## wurtzite GaN (P63mc), Mn on Ga's site next to Sc on Ga's site, charge 0, spin 2, about Cs symmetry, nucleus: Ga with 4 N at 1.94 to 1.95 Å, 3.13 Å from the atom with the most spin, mean of 2 alike
r²SCAN on HSE06 geometries results
quadrupole coupling eQVzz/h of ⁶⁹Ga: -2.69 MHz
net spin on the atom (in its Voronoi cell): 0.011 electrons